With hybrid DFT (HSE06), we obtain for MoRu3 (P-6m2) a calculated E_gap of 0.00 eV.